Computed values

(110) MgCO3 surface in Pnma, d_slab = 7.0 Å / revTPSS (remark: doubtful: it includes the strain energy of another functional's geometry) / E_surf 0.68 J m-2